DFT results

We ran rVV10 on ordered Sn0.5Ge0.5O in Pmn21 and found that its lowest zone-center optical phonon frequency (negative if imaginary) is 30.79 cm^-1. We ran PBE on Mo4FeCoB4 in P4/m ((110)-plane biaxial strain: -2%) and found that its volume is 10.2 Å³ per atom. When Ba3HfSn2O9 in P-3m1 is calculated with PBE, the electron band mass is 0.30 m0. We ran SevenNet-l3i5 (machine-learned potential) on GeHf2N4 in P21/m and found that its volume is 14.9 Å³ per atom.